compound & space group & case & functional & remark & result & experiment \\
\hline
Mg₄NaSc & F4̄3m & - & GGA-PBEsol & - & bulk modulus 34 GPa & - \\
RuSi2 & Fm-3m & - & GGA-PBE & - & min. optical phonon freq. at Γ (imag. as negative) 248.3 cm-1 & - \\
FeNi₅O₆ & C2/m & biaxial ε∥ = +1%, (001) plane & GGA-PBE & not the ground state & mean atomic volume 9.6 Å³ per atom & - \\
ordered Al₁.₅Ga₀.₅O₃ & R3 & - & GGA-PBEsol & - & a-axis lattice constant 4.835 angstrom; c-axis lattice parameter 13.13 angstrom; ρ 4.623 g/cm^3; mean NN distance 1.874 angstrom & - \\
HfN₅Ta₂Ti₂ & R3m & - & MACE-MPA-0 (machine-learned potential) & - & mean atomic volume 10.5 Å³ per atom & - \\
half-Heusler GeNiTi & - & - & TASK & - & electron band mass 0.94 m_0 & - \\
Mo₂O₁₁Ta₂ & R3̄m & 2 GPa & PBE+D3(BJ) & - & mean atomic volume 14.9 Å³ per atom & - \\
CuIn₂LiTe₄ & I4̄ & - & GGA-PBE & - & mean atomic volume 32.5 Å³ per atom & - \\
fluorite cadmium fluoride & Fm3̄m & - & HSE & - & theoretical energy band gap 4.55 eV & band gap 8.0 eV (approximate) \\
ottemannite Sn2S3 & Pnma & - & rev-vdW-DF2 & - & theoretical Eg (direct) 0.544 eV & - \\
LaYSc2O6 & P4/mmm & - & SevenNet-0 (machine-learned potential) & without LO-TO splitting & highest Γ-point phonon frequency 767 cm-1 & - \\
RuWC2 & P3m1 & - & GGA-PBE & - & Fermi-surface average of vF 2.958 10⁵ m/s & - \\
Ir₃O₈Ti & Cmmm & - & GGA-PBE & - & mean atomic volume 10.8 Å³ per atom & - \\
B1 barium sulfide & - & - & GGA-PBE & - & G_VRH 24.46 GPa; E_VRH 61.40 GPa; elastic tensor component C11 90.00 GPa; elastic tensor component C12 17.73 GPa; elastic tensor component C44 18.74 GPa & - \\
Au₂Cl₃ & R3̄c & - & revPBE & - & N(E) within ~0.2 eV of EF 0.880 states/eV per atom & - \\
GeMoSi & I4mm & biaxial ε∥ = -1%, (001) plane & LDA & - & N(E) within ~0.2 eV of EF 0.147 states/eV per atom & - \\